First-principles data

[r²SCAN+rVV10] NbPd2Se3 (space group P21/m): σ_abs/V for a small spherical nanoparticle in water at λ = 400–700 nm = 11 μm²/μm³, σ_abs/V for a small spherical nanoparticle in water at λ = 700–1350 nm = 5.8 μm²/μm³